Calculated properties

1. amorphous Ga-Zn oxide (Ga:Zn = 5:1), Ga atom (bonded to 5 O; 2.80 Å from the defect) at an O vacancy holding two H (charge +2; as one H on metal and a hydroxyl; the missing O was bonded to 2 Ga and 1 Zn; nearest metals Ga at 1.8 Å, Ga at 2.1 Å, Zn at 2.5 Å, Ga at 2.9 Å and Ga at 3.1 Å): LAK on r2SCAN geometries (remark: such values missed their lab check; a learned potential made the glass) quadrupole interaction constant C_Q of the ⁷¹Ga nucleus 22.6 MHz
2. amorphous InGaZnO_x (In/Ga/Zn molar ratio 1/2/1), Ga atom (with a share of the trapped electrons; neighbours O at 1.92, 1.92 and 1.99 Å; nearest metal In at 2.72 Å; 2.61 Å from the defect) at interstitial H (charge -1; as a hydroxyl; nearest metals Ga at 2.3 Å, Ga at 2.4 Å, In at 2.5 Å, Ga at 2.6 Å and In at 2.9 Å): DFT (r2SCAN) (remark: such values missed their lab check; a learned potential made the glass; metals trap two of the electrons, and in HSE06 such forms are almost never as stable as charge +1; includes a lasting rearrangement of the glass) quadrupole interaction constant C_Q of the ⁷¹Ga nucleus 24.0 MHz, η (EFG) 0.64
3. amorphous indium gallium oxide with an atomic In:Ga ratio of 2:1, Ga atom (bonded to 4 O; 3.18 Å from the defect) at interstitial H (charge -1; as H on metal; nearest metals In at 1.9 Å, In at 2.0 Å, In at 2.3 Å, Ga at 3.2 Å and In at 3.3 Å): DFT (r2SCAN) (remark: such values missed their lab check; a learned potential made the glass; usually not the lowest form at this charge) quadrupole interaction constant C_Q of the ⁷¹Ga nucleus 12.8 MHz, η (EFG) 0.66
4. amorphous indium gallium oxide with an atomic In:Ga ratio of 1:5, Ga atom (bonded to 4 O; 3.77 Å from the defect) at an O vacancy (charge +2; the missing O was bonded to 3 Ga; nearest metals Ga at 1.7 Å, Ga at 2.1 Å, Ga at 2.2 Å, Ga at 2.5 Å and Ga at 3.3 Å): HSE06 on r2SCAN geometries (remark: such values missed their lab check; a learned potential made the glass) quadrupole interaction constant C_Q of the ⁷¹Ga nucleus -12.7 MHz
5. amorphous InGaZnO_x (In/Ga/Zn molar ratio 1/3/2), Ga atom (neighbours O at 1.83, 1.83 and 1.94 Å; H at 1.55 Å; nearest metal Zn at 2.78 Å; 1.55 Å from the defect) at interstitial H (charge -1; as H on metal; nearest metals Ga at 1.6 Å, Zn at 2.3 Å, Zn at 2.4 Å, Ga at 2.7 Å and Zn at 3.1 Å): LAK on r2SCAN geometries (remark: such values missed their lab check; a learned potential made the glass; usually not the lowest form at this charge) quadrupole interaction constant C_Q of the ⁷¹Ga nucleus 22.9 MHz, η (EFG) 0.65
6. amorphous Ga₂O₃, Ga atom (bonded to 4 O; 3.32 Å from the defect) at an O vacancy holding one H (charge -1; as H on metal; the missing O was bonded to 3 Ga; nearest metals Ga at 1.9 Å, Ga at 1.9 Å, Ga at 2.0 Å, Ga at 2.6 Å and Ga at 3.2 Å): HSE06 on r2SCAN geometries (remark: such values missed their lab check; a learned potential made the glass; metals trap two of the electrons) quadrupole interaction constant C_Q of the ⁷¹Ga nucleus -27.7 MHz
7. amorphous Ga-Zn oxide (Ga:Zn = 1:1), Ga atom (bonded to 4 O at 1.81 to 1.88 Å) (the higher in coupling of 2 such), defect-free, quenched sample 5: DFT (r2SCAN) (remark: such values missed their lab check; a learned potential made the glass) quadrupole interaction constant C_Q of the ⁷¹Ga nucleus 15.2 MHz, η (EFG) 0.57
8. amorphous gallium zinc oxide with an atomic Ga:Zn ratio of 1:2, Ga atom (bonded to 4 O at 1.83 to 1.87 Å), defect-free, quenched sample 6: HSE06 on r2SCAN geometries (remark: such values missed their lab check; a learned potential made the glass) quadrupole interaction constant C_Q of the ⁷¹Ga nucleus 15.4 MHz
9. amorphous InGaZnO_x (In/Ga/Zn molar ratio 2/3/1), Ga atom (bonded to 4 O; 3.28 Å from the defect) at an O vacancy (charge 0; the missing O was bonded to 1 In and 2 Ga; nearest metals Ga at 1.5 Å, In at 1.9 Å, Ga at 2.4 Å, Ga at 3.3 Å and Ga at 3.7 Å): LAK on r2SCAN geometries (remark: such values missed their lab check; a learned potential made the glass) quadrupole interaction constant C_Q of the ⁷¹Ga nucleus 30.1 MHz
10. amorphous In-Ga-Zn oxide (In:Ga:Zn = 2:1:2), Ga atom (bonded to 4 O; 3.90 Å from the defect) at interstitial H (charge +1; as a hydroxyl; nearest metals In at 2.6 Å, Zn at 2.7 Å, In at 2.7 Å, Ga at 2.7 Å and In at 3.0 Å): HSE06 on r2SCAN geometries (remark: such values missed their lab check; a learned potential made the glass) quadrupole interaction constant C_Q of the ⁷¹Ga nucleus 15.0 MHz
11. amorphous In-Ga-Zn oxide (In:Ga:Zn = 1:4:1), Ga atom (bonded to 4 O; 3.71 Å from the defect) at interstitial H (charge -1; as H on metal; nearest metals Ga at 1.7 Å, Zn at 1.8 Å, Ga at 2.8 Å, Ga at 3.0 Å and Ga at 3.1 Å): DFT (r2SCAN) (remark: such values missed their lab check; a learned potential made the glass; usually not the lowest form at this charge) quadrupole interaction constant C_Q of the ⁷¹Ga nucleus 12.9 MHz, η (EFG) 0.31
12. amorphous In-Ga-Zn oxide (In:Ga:Zn = 3:1:1), Ga atom (bonded to 5 O; 2.69 Å from the defect) at interstitial H (charge +1; as a hydroxyl; nearest metals In at 2.6 Å, Ga at 2.7 Å, In at 2.7 Å, In at 2.8 Å and In at 2.8 Å): DFT (r2SCAN) (remark: such values missed their lab check; a learned potential made the glass) quadrupole interaction constant C_Q of the ⁷¹Ga nucleus 9.9 MHz, η (EFG) 0.84
13. amorphous InGaZnO_x (In/Ga/Zn molar ratio 2/1/1), Ga atom (bonded to 4 O and 1 H; to 5 O without the defect; 1.70 Å from the defect) at an O vacancy holding two H (charge 0; as two H on metals; the missing O was bonded to 1 In, 2 Ga and 1 Zn; nearest metals Ga at 1.7 Å, Zn at 1.8 Å, In at 2.2 Å, Ga at 3.1 Å and In at 3.7 Å): DFT (r2SCAN) (remark: such values missed their lab check; a learned potential made the glass) quadrupole interaction constant C_Q of the ⁷¹Ga nucleus 33.5 MHz, η (EFG) 0.45
14. amorphous indium gallium oxide with an atomic In:Ga ratio of 1:2, Ga atom (bonded to 4 O; 2.87 Å from the defect) at interstitial H (charge -1; as a hydroxyl; nearest metals Ga at 2.4 Å, Ga at 2.6 Å, In at 2.7 Å, Ga at 2.9 Å and In at 2.9 Å): DFT (r2SCAN) (remark: such values missed their lab check; a learned potential made the glass; metals trap two of the electrons, and in HSE06 such forms are almost never as stable as charge +1; includes a lasting rearrangement of the glass; the sign means little, as η is near 1) quadrupole interaction constant C_Q of the ⁷¹Ga nucleus -11.8 MHz, η (EFG) 0.90
15. amorphous InGaZnO_x (In/Ga/Zn molar ratio 1/3/6), Ga atom (bonded to 4 O; 3.67 Å from the defect) at an O vacancy (charge 0; the missing O was bonded to 1 Ga and 3 Zn; nearest metals Ga at 1.6 Å, Zn at 1.7 Å, Zn at 1.8 Å, Zn at 2.7 Å and Zn at 3.0 Å): DFT (r2SCAN) (remark: such values missed their lab check; a learned potential made the glass; the sign means little, as η is near 1) quadrupole interaction constant C_Q of the ⁷¹Ga nucleus 19.2 MHz, η (EFG) 0.96
16. amorphous indium gallium oxide with an atomic In:Ga ratio of 1:1, Ga atom (bonded to 4 O; 3.07 Å from the defect) at an O vacancy (charge +2; the missing O was bonded to 2 In and 1 Ga; nearest metals In at 1.9 Å, In at 2.3 Å, Ga at 2.6 Å, Ga at 3.1 Å and In at 3.2 Å): DFT (r2SCAN) (remark: such values missed their lab check; a learned potential made the glass) quadrupole interaction constant C_Q of the ⁷¹Ga nucleus -16.6 MHz, η (EFG) 0.38
17. amorphous InGaZnO_x (In/Ga/Zn molar ratio 5/1/3), Ga atom (bonded to 4 O; 3.57 Å from the defect) at an O vacancy with one H 2.5 Å away (charge -1; as H on metal; the missing O was bonded to 2 In, 1 Ga and 1 Zn; the metals nearest to the vacant site are In at 1.8 Å, In at 1.9 Å, In at 2.7 Å, In at 3.3 Å and Ga at 3.6 Å): LAK on r2SCAN geometries (remark: such values missed their lab check; a learned potential made the glass; it may ionize in a larger cell; metals trap two of the electrons, and in HSE06 such forms are almost never as stable as charge +1) quadrupole interaction constant C_Q of the ⁷¹Ga nucleus 14.0 MHz
18. amorphous gallium zinc oxide with an atomic Ga:Zn ratio of 2:1, Ga atom (bonded to 4 O; 3.83 Å from the defect) at interstitial H (charge -1; as H on metal; nearest metals Ga at 1.5 Å, Ga at 2.5 Å, Ga at 2.8 Å, Ga at 3.0 Å and Ga at 3.1 Å): DFT (r2SCAN) (remark: such values missed their lab check; a learned potential made the glass; usually not the lowest form at this charge) quadrupole interaction constant C_Q of the ⁷¹Ga nucleus 15.5 MHz, η (EFG) 0.80
19. low-density amorphous structure of InGaZnO₄ at 5.24 grams per cubic centimetre, Ga atom (bonded to 4 O; 3.77 Å from the defect) at an O vacancy with one H 2.1 Å away (charge -1; as H on metal; the missing O was bonded to 2 Ga and 1 Zn; the metals nearest to the vacant site are Ga at 1.4 Å, Ga at 1.4 Å, Zn at 1.9 Å, Ga at 3.8 Å and In at 3.8 Å): HSE06 on r2SCAN geometries (remark: such values missed their lab check; a learned potential made the glass; metals trap two of the electrons, and in HSE06 such forms are almost never as stable as charge +1) quadrupole interaction constant C_Q of the ⁷¹Ga nucleus -15.8 MHz
20. amorphous In-Ga-Zn oxide (In:Ga:Zn = 1:1:2), Ga atom (bonded to 4 O; 3.63 Å from the defect) at interstitial H (charge -1; as H on metal; nearest metals Zn at 1.7 Å, In at 2.0 Å, In at 2.8 Å, Zn at 3.1 Å and Ga at 3.4 Å): DFT (r2SCAN) (remark: such values missed their lab check; a learned potential made the glass; usually not the lowest form at this charge) quadrupole interaction constant C_Q of the ⁷¹Ga nucleus 17.3 MHz, η (EFG) 0.34
21. amorphous InGaZnO_x (In/Ga/Zn molar ratio 3/2/1), Ga atom (neighbours O at 1.87, 1.87 and 1.95 Å; H at 1.61 and 2.00 Å; nearest metal Zn at 3.17 Å; 1.61 Å from the defect) at an O vacancy holding two H (charge 0; as two H on metals; the missing O was bonded to 1 In, 1 Ga and 1 Zn; nearest metals Ga at 1.8 Å, Zn at 1.9 Å, In at 2.2 Å, Ga at 3.2 Å and Ga at 3.5 Å): HSE06 on r2SCAN geometries (remark: such values missed their lab check; a learned potential made the glass) quadrupole interaction constant C_Q of the ⁷¹Ga nucleus -17.8 MHz, η (EFG) 0.33
22. amorphous indium gallium oxide with an atomic In:Ga ratio of 3:1, Ga atom (bonded to 5 O; 2.77 Å from the defect) at an O vacancy holding one H (charge -1; as H on metal; the missing O was bonded to 3 In and 1 Ga; nearest metals Ga at 1.7 Å, In at 1.9 Å, In at 2.4 Å, In at 2.5 Å and In at 3.6 Å): HSE06 on r2SCAN geometries (remark: such values missed their lab check; a learned potential made the glass; it may ionize in a larger cell; metals trap two of the electrons, and in HSE06 such forms are almost never as stable as charge +1) quadrupole interaction constant C_Q of the ⁷¹Ga nucleus 6.2 MHz